Simulation summary

[RPBE//rev-vdW-DF2] reaction Rh(acac)(cod)* → Rh(cod)* + acac* on Rh(111) precovered with 2.5 CH3 per nm², 1.57 nm² cell, acac: acetylacetonate, cod: 1,5-cyclooctadiene (remark: the layer rearranges into a higher form than its reference, and a lower one may exist; the search may have missed a lower arrangement of the layer; DFT didn't follow the whole path; the clean surface's value is doubtful): energy of the transition state less that on the clean surface, both relative to the gas = 0.17 eV